Calculated properties

crystal	system	method	remark	result
bare C54-TiSi2(001)	surface Si atom (bonded to 3 Si and 4 Ti, and to Ru of the adsorbate; 0.7 Å below the adsorbate-free surface's top heavy atom) beside intact adsorbed RuO4, coverage 0.64 per nm²	PBEsol ΔSCF on r2SCAN+rVV10 geometries	its lab check passed, but had no case like this; the thin slab distorts; the surface is metastable, as it has a lower form; partly dissociated, with a bond stretched by over 18%; at best metastable, as a reacted form is lower; a bond of the surface opens	Si 2p3/2 XPS peak position on a Fermi-referenced binding-energy scale calibrated with one measured line 99.11 eV; Si 2p3/2 core-level shift with respect to the substrate line -0.05 eV
hydroxylated α-Al2O3(0001) surface with 15.3 bridging OH groups per nm²	band of the bend of CH bonded to two C and Hf (mixed with the C-C stretch of CH bonded to two C and Hf; the highest in wavenumber of 8 such; one mode per cell) at the reacting site after the step O-H* + Hf(MeCp)2Me(OMe) → O-Hf(MeCp)2(OMe)* + CH4, 1.4 nm² cell	r2SCAN+rVV10	the product may have lower forms	weight of the assigned motion in the band 44 %
N vacancy near the h-BN/monolayer MoS2 interface	1.8 Å into the h-BN from interface 1, total charge +1, reaction: the N vacancy + H2 → 2 H on its cations	r2SCAN+rVV10 + harmonic transition-state theory	one path at one site in one model; may include a change elsewhere in the stack; only H's modes are counted; no tunnelling; not checked against measurements	forward-rate isotope ratio, H over D, at T = 125 °C 1.4; forward-rate isotope ratio, H over D, at T = 400 °C 1.6; KIE (kH/kD) of the reverse reaction at 125 °C 1.7; KIE (kH/kD) of the reverse reaction at 400 °C 1.5
H-covered GaN(000-1)	neutral Si atom on Ga's site, H on three top atoms in four, 1.05 nm² cell	r2SCAN+rVV10	this method missed its lab check; its electronic state is in doubt; the polar slab has an unscreened field	segregation energy from the 6th to the 2nd atomic layer, negative if favorable -0.18 eV